| Formula | Case | Method | Remark | Result |
|---|---|---|---|---|
| oxygen-containing 86° asymmetric GB with boundary planes (8 -9 1 5) and (4 -3 -1 -15) in hcp ruthenium | putative ground state, 1.93 solutes/nm² | LAK + Landauer transport | the same calculation in r2SCAN missed its lab check on pure metals' clean boundaries; the solute changed the boundary's structure | specific resistance added to the clean boundary's 0.030 fΩ m²; specific resistance 0.852 fΩ m²; mean electron reflection probability (incident from the (8 -9 1 5) grain) 55.4 %; mean electron reflection probability (incident from the (4 -3 -1 -15) grain) 61.3 %; Landauer conductance per area 0.6849 ×10¹⁵ S/m² |
| C solute at the 52.2° asymmetric (3 -4 0)/(2 -11 10) boundary, Σ75, in FCC Rh | putative ground state, 3.69 solutes/nm² | PBEsol + Landauer transport | the same calculation in r2SCAN missed its lab check on pure metals' clean boundaries | specific resistance added to the clean boundary's 0.059 fΩ m²; specific resistance 0.483 fΩ m²; mean electron reflection probability (incident from the (3 -4 0) grain) 53.0 %; mean electron reflection probability (incident from the (2 -11 10) grain) 52.5 %; Landauer conductance per area 1.093 ×10¹⁵ S/m² |